Calculated properties

When the (331) surface of LiIrIn₂ (space group Fm3̄m, cubic) is calculated with r2SCAN+rVV10, the E_vac − E_F is 3.9 eV.

When the (010) surface of Sr₄La₂Bi₂Zn₃NiTa₄O₂₄ (space group P1̄, triclinic) (against: InP) is calculated with r²SCAN, the VBM depth below vacuum (semi-local functional) is 4.43 eV and the semilocal EA is 1.36 eV.